formula	space group	functional	computed direct band gap [eV]
orthorhombic silicon(IV) sulfide	Pnnm, orthorhombic	rSCAN	1.326